Computed values

* wurtzite AlN (P63mc), Si on Al's site next to interstitial N, charge +1, spin 1/2, about Cs symmetry, nucleus: Al with 4 N at 1.87 to 1.88 Å, 3.7 Å from the atom with the most spin, mean of 2 alike: PBEsol on HSE06 geometries (remark: the isotropic part lacks core polarization) a_iso(²⁷Al) 4.76 MHz, axial part b of the aluminum-27 hyperfine interaction (A∥ = A_iso + 2b) 0.60 MHz
* corundum (Al2O3), Cl_O–Si_Al pair, charge -1, spin 1/2, about C1 symmetry, nucleus: Al with 5 O at 1.80 to 1.99 Å and 1 Cl at 2.13 Å, 4.49 Å from the atom with the most spin: r2SCAN on HSE06 geometries (remark: the isotropic part lacks core polarization) a_iso(²⁷Al) 23.0 MHz, axial part b of the aluminum-27 hyperfine interaction (A∥ = A_iso + 2b) 1.45 MHz